First-principles data

* amorphous InGaZnO4, 15 O atoms (those within 4 Å of the defect) at an O vacancy holding one H (charge -1; as H on metal; the missing O was bonded to 2 In, 1 Ga and 1 Zn; nearest metals In at 1.8 Å, Zn at 1.9 Å, Ga at 2.3 Å, In at 2.6 Å and Zn at 3.0 Å): r2SCAN meta-GGA (remark: not checked against measurements; a learned potential made the glass; it may ionize in a larger cell; metals trap two of the electrons, and in HSE06 such forms are almost never as stable as charge +1; without the cell's charged background, about 0.2 eV higher per unit of positive charge) mean initial-state chemical shift in O 1s binding energy with respect to the same sites in the defect-free host -0.14 eV
* non-crystalline In-Ga oxide of metal composition In:Ga = 1:1, 11 O atoms (those within 4 Å of the defect) at interstitial H (charge -1; as H on metal; nearest metals In at 1.8 Å, In at 2.1 Å, Ga at 2.7 Å, In at 3.2 Å and Ga at 3.4 Å): r2SCAN meta-GGA (remark: not checked against measurements; a learned potential made the glass; usually not the lowest form at this charge; includes a lasting rearrangement of the glass; without the cell's charged background, about 0.2 eV higher per unit of positive charge) mean initial-state chemical shift in O 1s binding energy with respect to the same sites in the defect-free host 0.14 eV
* non-crystalline In-Ga oxide of metal composition In:Ga = 3:1, 13 non-hydroxyl O atoms (those within 4 Å of the defect) at interstitial H (charge +1; as a hydroxyl; nearest metals In at 2.5 Å, In at 2.7 Å, In at 2.9 Å, In at 3.2 Å and In at 3.3 Å): r2SCAN meta-GGA (remark: not checked against measurements; a learned potential made the glass; without the cell's charged background, about 0.2 eV higher per unit of positive charge) mean initial-state chemical shift in O 1s binding energy with respect to the same sites in the defect-free host 0.02 eV